Computed values

Q: What does r2SCAN give for Ni4La3Si4 (Immm, No. 71) (remark: metallic, and in good metals electrons carry most of the heat)?
A: The electron thermal conductivity k_e at room temperature (WF law) is 10 W/mK, the bulk/shear modulus ratio is 2.63, the longitudinal sound velocity is 5.14 km s⁻¹, the transverse speed of sound is 2.58 km s⁻¹, the Debye-averaged speed of sound is 2.90 km s⁻¹, the T_D is 326 K and the amorphous limit of the lattice thermal conductivity is 0.82 W/mK.

Task: estimate the r2SCAN+rVV10 result for Tm2PmLi3Te6 (C2/m, No. 12).
Answer: energy separation between the two highest valence bands 0.00 eV

Task: estimate the r2SCAN result for Sn2ZnAu8 (C2/m, No. 12).
Answer: nearest-neighbour Au–Zn distance 2.65 Å, nearest-neighbour Au–Sn distance 2.80 Å and nearest-neighbour spacing d(Au–Au) 2.83 Å

Task: estimate the r2SCAN result for Bi2Sn2Au2Pt (C2/m, No. 12).
Answer: real part of the dielectric function at 633 nm -22 and Im(ε) at 633 nm 22

Task: estimate the r2SCAN result for NbZr3N3 (Cmcm, No. 63).
Answer: imaginary part of the interband dielectric function at 0.5 eV 49, imaginary part of the interband dielectric function at 0.75 eV 36, imaginary part of the interband dielectric function at 1 eV 28, imaginary part of the interband dielectric function at 1.25 eV 27, imaginary part of the interband dielectric function at 1.5 eV 20 and imaginary part of the interband dielectric function at 2 eV 17

Task: estimate the r2SCAN result for NdPdP (P63/mmc).
Answer: imaginary part of the interband dielectric function at 3 eV 8.7 and imaginary part of the interband dielectric function at 5 eV 8.3

As measured, Pb(SeO3)2 (monoclinic) has a density of 5.461 g/cm³ (X-ray diffraction).
Task: estimate the r2SCAN result for Pb(SeO3)2 (P21/c).
Answer: formation energy relative to the convex hull 94 meV/atom, cohesive energy 3.61 eV atom⁻¹, mass per unit volume 5.26 g/cm³ and formation energy with SOC -0.804 eV atom⁻¹

Q: What does r2SCAN give for NiErGe2 (Immm, No. 71)?
A: The real part of the dielectric function at 633 nm is 4.2 and the Im(ε) at 633 nm is 19.

Task: estimate the r2SCAN result for W2CuLaO8 (P-1, No. 2).
Answer: E_coh with spin-orbit coupling 6.25 eV atom⁻¹

Task: estimate the r2SCAN+rVV10 result for C12H8CdI2N4O (P21).
Answer: 44 component of the elastic stiffness tensor in Voigt notation 8.4 GPa, 55 component of the elastic stiffness tensor in Voigt notation 0.9 GPa, 66 component of the elastic stiffness tensor in Voigt notation 3.7 GPa, 15 component of the elastic stiffness tensor in Voigt notation 0.4 GPa, 25 component of the elastic stiffness tensor in Voigt notation -0.1 GPa and 35 component of the elastic stiffness tensor in Voigt notation -0.6 GPa

Q: What does r2SCAN+rVV10 give for Cr2GaMnTe6 (R3, No. 146)?
A: The bulk elastic modulus is 59 GPa.

Task: estimate the r2SCAN result for Al2Ga2Mg (I4/mmm, No. 139).
Answer: cell volume per atom 18.6 A^3/atom

Q: What does r2SCAN give for ZnPd9Mg2 (P4/mmm, No. 123)?
A: The nearest-neighbour spacing d(Pd–Pd) is 2.73 Å, the nearest-neighbour Pd–Zn distance is 2.73 Å and the nearest-neighbour Mg–Pd distance is 2.76 Å.

Q: What does r2SCAN+rVV10 give for EuPb2Bi (P4/mmm)?
A: The electron occupation of the 5d subshell per europium atom is 1.8, the electron occupation of the 4f subshell per europium atom is 6.8, the DOS-weighted average of E − E_F over occupied Eu 4f states is -0.59 eV, the electron occupation of the 6s subshell per lead atom is 1.7, the DOS-weighted average of E − E_F over occupied Pb 6s states is -8.47 eV and the electron occupation of the 6p subshell per lead atom is 2.3.

Q: What does r2SCAN give for Y2NiAl2 (Immm)?
A: The imaginary part of the interband dielectric function at 3 eV is 9.8 and the imaginary part of the interband dielectric function at 5 eV is 9.5.

Q: What does r2SCAN+rVV10 give for LiNa4Br5 (C2/m, No. 12)?
A: The nearest-neighbour Li–Br distance is 2.81 Å and the nearest-neighbour Na–Br distance is 2.91 Å.

Q: What does r2SCAN give for CaSiF6·2H2O (P21/c)?
A: The 44 component of the elastic stiffness tensor in Voigt notation is 30.5 GPa, the 55 component of the elastic stiffness tensor in Voigt notation is 23.7 GPa, the 66 component of the elastic stiffness tensor in Voigt notation is 17.1 GPa, the 15 component of the elastic stiffness tensor in Voigt notation is 1.9 GPa, the 25 component of the elastic stiffness tensor in Voigt notation is 2.2 GPa and the 35 component of the elastic stiffness tensor in Voigt notation is 4.3 GPa.

Q: What does r2SCAN give for Zr3NiPt2Zn2Al (Amm2)?
A: The E_f is -0.83 eV atom⁻¹.

Task: estimate the r2SCAN result for Ni3VSe4 (P-43m).
Answer: rigidity modulus 22.4 GPa, E 57.3 GPa, Poisson ratio (ν) 0.28, mass per unit volume 5.62 g/cm³, incompressibility K 43.4 GPa and universal anisotropic index 0.33

Task: estimate the r2SCAN+U result for SnFeCdO4 (Imma, No. 74).
Answer: max. atomic-sphere spin moment m_s 3.47 Bohr magnetons and E(best non-AM order) − E(best AM order) -6.8 meV per magnetic atom

Task: estimate the r2SCAN result for Ga4AgCa5 (P4/mmm, No. 123).
Answer: worst-axis resistivity scaling figure of merit ρ_0 × λ 16.9 ×10⁻¹⁶ Ω m²

Q: What does r2SCAN + spin-orbit coupling give for C14H11NO (P-1, No. 2)?
A: The valence-band spin splitting is 0.00 meV, the valence-band spin-splitting coefficient α is 0.00 eV Å, the spin-orbit-induced spin splitting in the conduction band is 0.00 meV and the conduction-band spin-splitting coefficient α is 0.00 eV Å.

Q: What does r2SCAN+rVV10 give for Ag2CeTl2S4 (C2/m, No. 12)?
A: The m_h* along b is 0.83 m₀, the hole mass 5° off [10−1] is 5.1 m₀ and the hole effective mass at 27° from the normal to the ab plane is 9.2 m₀.

Task: estimate the r2SCAN result for AlPd12Mn3 (P4/mmm, No. 123).
Answer: electron occupation of the 3d subshell per manganese atom 5.4, DOS-weighted average of E − E_F over occupied Mn 3d states -2.89 eV, electron occupation of the 4d subshell per palladium atom 9.3, DOS-weighted average of E − E_F over occupied Pd 4d states -2.73 eV, electron occupation of the 3p subshell per aluminum atom 1.9 and DOS-weighted average of E − E_F over occupied Al 3p states -3.93 eV

Q: What does r2SCAN give for CuMg2Si2 (C2/m, No. 12)?
A: The imaginary part of the interband dielectric function at 3 eV is 28 and the imaginary part of the interband dielectric function at 5 eV is 6.8.

Q: What does r2SCAN give for Zr2N2Se (P-3m1, No. 164)?
A: The rigidity modulus is 83.6 GPa, the E is 213 GPa, the Poisson ratio (ν) is 0.28, the mass per unit volume is 6.26 g/cm³, the incompressibility K is 158 GPa and the universal anisotropic index is 0.23.

Task: estimate the r2SCAN result for Au2Ba4N (P21/m, No. 11).
Answer: plasma energy 1.91 eV, root-mean-square Fermi velocity 2.98 ×10⁵ m/s, ρλ 43.3 ×10⁻¹⁶ Ω m², minimum plasma frequency 1.32 eV, highest plasma frequency ω_p in any direction 2.34 eV and electrical resistivity times electron mean free path (ρ·λ) for transport along the best axis 27.3 ×10⁻¹⁶ Ω m²

Task: estimate the r2SCAN result for Cs2Mo2O5(HAsO4)2·H2O (P-1, No. 2).
Answer: electron occupation of the 5p subshell per cesium atom 6.0, DOS-weighted average of E − E_VBM over occupied Cs 5p states -5.17 eV, electron occupation of the 4d subshell per molybdenum atom 3.4, DOS-weighted average of E − E_VBM over occupied Mo 4d states -3.40 eV, electron occupation of the 1s subshell per hydrogen atom 0.3 and DOS-weighted average of E − E_VBM over occupied H 1s states -5.86 eV

Task: estimate the HSE06 result for NH4CuPO4·H2O (Pmn21, No. 31).
Answer: theoretical bandgap energy 3.07 eV

Q: What does r2SCAN give for Pd8Sc2Te (P4/mmm, No. 123)?
A: The real part of the dielectric function at 633 nm is 6.2 and the Im(ε) at 633 nm is 30.

Task: estimate the r2SCAN result for SnMg4La5 (P4/mmm, No. 123).
Answer: EFG tensor eigenvalue V_zz for Sn -4.33 ×10²¹ V/m² and Sn quadrupolar asymmetry parameter η_Q 0.00

Task: estimate the r2SCAN result for I2AsF6 (C2/m, No. 12).
Answer: r²SCAN energy gap without spin-orbit interaction 0.59 eV